Calculated properties

* TlBi (P4/mmm): DFT (LDA) electronic density of states near the Fermi level (within about 0.4 eV) 0.511 states/eV per atom
* MgAl3B8 (Pmmm), +2.4% biaxial strain in the (001) plane: DFT-PBEsol electronic density of states near the Fermi level (within about 0.4 eV) 0.117 states/eV per atom, elastic strain energy 14.33 meV per atom, mean in-plane stress σ∥ (positive = tensile) 10.46 GPa
* RuCoIr2Si8 (P2/m), ε_[010] = -3%, uniaxial: vdW-DF-cx electronic density of states near the Fermi level (within about 0.4 eV) 0.421 states/eV per atom
* La7Ni3 (P63mc), +4.5% [11-20]/[0001] shear strain: DFT (r2SCAN) electronic density of states near the Fermi level (within about 0.4 eV) 1.025 states/eV per atom, elastic strain energy 1.748 meV per atom, shear stress 0.429 GPa